When a neutral $\mathrm{V_{Se}}$ center (6-fold site) in BiSbSeTe$_{2}$ (Cm) (30-atom cell, from the pure elements) is calculated with r2SCAN+D3(BJ), the defect formation energy is 2.27 eV.
When a 2D slab of SnPtS$_{2}$Se$_{2}$ (P2/m) (2 layers) is calculated with PET-MAD-S 1.6+D3(BJ) (machine-learned potential), the cleavage energy is 0.40 J/m².
When the (11-20) surface of SrInAl2Sb (P3m1) (9.0 Å film) is calculated with GGA-PBEsol (remark: doubtful), the density of states within about 0.2 eV of the Fermi level is 0.314 states/eV per atom.
We ran GGA-PBEsol on the (100) surface of SnSi2Ge3 (I-4m2) (8.1 Å film, hydrogen-capped) and found that its ionization potential is 4.36 eV.
When a neutral $\mathrm{B_{i}}$ center in FeB-type HfSi (32-atom cell) is calculated with GGA-PBE, the density of states within about 0.4 eV of the Fermi level is 0.325 states/eV per atom.
When a sheet of TaWS4 (Cm) (1 layer) is calculated with PBE+D3(BJ), the work function is 5.80 eV.
We ran GGA-PBEsol on the (1 0 0) surface of WMo (Cmmm) (6.3 Å film) (remark: doubtful: it includes the strain energy of another functional's geometry) and found that its surface energy is 3.90 J/m².
We ran PET-OMAD-S (machine-learned potential) on a 2D slab of NbW$_{3}$S$_{4}$Se$_{4}$ (Cm) (1 layer) (remark: doubtful: it includes the strain energy of another functional's geometry) and found that its energy of formation is -0.82 eV per atom.
We ran revPBE on the (1 1 0) surface of PtNiGeSi (P4mm) (4.8 Å film) and found that its work function is 4.58 eV.
We ran GFN1-xTB (tight binding) on In$_{4}$AsP$_{3}$ (P$\bar{4}$3m) and found that its volume is 26.9 Å³ per atom.
When a 2D slab of HgGeBr$_{6}$ is calculated with PBE+D3, the calculated band gap is 1.49 eV.
When a neutral $\mathrm{Si_{V}}$ center in VTi$_{3}$Si$_{4}$ (Pmmm) (32-atom cell, from the pure elements) is calculated with GGA-PBEsol, the defect formation energy is 0.73 eV.
We ran GGA-PBEsol on Cs$_{4}$I$_{3}$Br (Pm$\bar{3}$m) and found that its elastic Debye temperature is 97.49 K.
When a $\mathrm{W_{Nb}}$ center in NbMoN$_{2}$ (P$\bar{6}$m2) (1 in 8) is calculated with GGA-PBEsol, the substitution energy is 1.71 eV.
We ran RPBE on a (001)-oriented slab of VSi$_{2}$ (about 10 Å thick, with Hf for the outermost V) and found that its work function is 2.61 eV.
When Pt3SeS5 (P3m1) is calculated with LDA, the density of states within about 0.4 eV of the Fermi level is 0.155 states/eV per atom.